First-principles data

Calculations on inverse perovskite Sc₃AlC with r²SCAN yield a bulk modulus of 105 GPa.
With GGA-PBEsol, we obtain for MgAlSi (P4/nmm, #129) (in the unit cell of NaAlSi) a bulk modulus of 29 GPa.
Calculations on Au₃Zn (Pm3̄m, #221) with GGA-PBE yield a bulk modulus of 133 GPa.
In the lab, Se (P3121) shows a bulk modulus of 9.097 GPa. With PET-MAD-S 1.6+D3(BJ) (machine-learned potential), we obtain for Se (P3₁21, #152) (remark: doubtful: it relaxed to a cell whose proportions differ from the given one's by over 8%) a bulk modulus of 13 GPa.
Calculations on Ni₂GeSi (Pmc2₁, #26) with SevenNet-0 (machine-learned potential) yield a bulk modulus of 148 GPa.
Calculations on In3AlN4 (Pmm2) with PET-OMAD-S+D3(BJ) (machine-learned potential) yield a bulk modulus of 153 GPa.
Calculations on TiCo₃Al₂ (P3̄m1, #164) with PET-OMat-S (machine-learned potential) yield a bulk modulus of 175 GPa.
Calculations on SnCSi₆ (P4̄2m, #111) with MACE-MPA-0 (machine-learned potential) yield a bulk modulus of 74 GPa.